Calculated properties

glassy SrTiO3, reaction Sr-O + HCl → Sr-Cl + H-O of one molecule with one Sr-O bond, at one 2.5 Å bond picked as typical, with the attacked Sr bonded to 8 O, and the leaving O to 1 Ti and 3 Sr at angles of 94°, 106° and 114° to the bond, in the product by r2SCAN+rVV10 (remark: a learned potential made the glass; other bonds change too; the molecule falls apart with no barrier; the attacked bond doesn't fully break) → Sr–O distance (attacked atom to leaving atom) 2.85 Å, Sr···Cl separation of the attacked centre and the guest molecule's Cl 3.00 Å, separation between the incoming molecule's Cl and the transferred H 2.14 Å, r(leaving O···transferred H) 0.98 Å